{"formula": "hexagonal La2O3", "sg": "P-3m1", "case": "Ni on La's site, charge 0, spin 3/2, about C3v symmetry, nucleus: Ni with 4 O at 1.86 to 1.94 Å, part of the defect and with the most spin", "xc": "HSE06", "remark": "transition-metal guests' couplings missed their lab check; much of the isotropic part may be the PAW potential's error; the orbital term is left out, and may be large", "principal component of A(⁶¹Ni) with the smallest absolute value [MHz]": 35.5, "⁶¹Ni A-tensor principal value (middle by magnitude) [MHz]": 35.5, "principal component of A(⁶¹Ni) with the largest absolute value [MHz]": 98.6, "core-polarization component of the isotropic ⁶¹Ni HFCC [MHz]": 65.3}